Calculated properties

When PuGe$_3$ (space group P4/mmm) is calculated with PBEsol+SOC, the magnetic moment is 0.00 Bohr magnetons per atom. When K2BaIrO4 (space group I-4m2) (-1% biaxial strain in the (001) plane) is calculated with DFT-PBEsol, the magnetic moment is 0.00 Bohr magnetons per atom. When CrCdKBr$_6$ (space group P312) (-0.5% isotropic strain within the (0001) plane) is calculated with DFT-PBEsol, the magnetic moment is 0.33 Bohr magnetons per atom. When ReMnSr2O6 (double perovskite, P21/c) at ambient pressure is measured, the saturation moment per atom is 0.28 μB (4.2 K, at 5 T). When ReMnSr$_2$O$_6$ (space group Fm-3m) (at p = 16 GPa) is calculated with AM05 (remark: doubtful), the magnetic moment is 0.09 Bohr magnetons per atom. When NiCrF$_6$ (space group R-3) is calculated with DFT-HSE06, the magnetic moment is 0.00 Bohr magnetons per atom. We ran r2SCAN+rVV10 on Fe2Au5Si (space group Pbam) (remark: not the ground state) and found that its magnetic moment is 0.80 Bohr magnetons per atom. We ran DFT-HSE06 on PtCuNi (space group P3m1) (remark: doubtful) and found that its magnetic moment is 0.43 Bohr magnetons per atom. We ran DFT-HSE06 on Y3CoGaS7 (space group P63) (spins ferromagnetic) and found that its magnetic moment is 0.25 Bohr magnetons per atom.